When α-quartz germanium dioxide is calculated with GGA-PBEsol, the lattice constant a is 4.987 Å, the lattice constant c is 5.691 Å, the density is 4.253 g/cm³, the mean distance to the nearest neighbour is 1.752 Å and the mean distance from Ge to its 4 nearest neighbours is 1.755 Å. Experimentally, it has a = 4.986, c = 5.647 Å (hexagonal) and a density of 4.228 g/cm³ (α-quartz type, 298 K).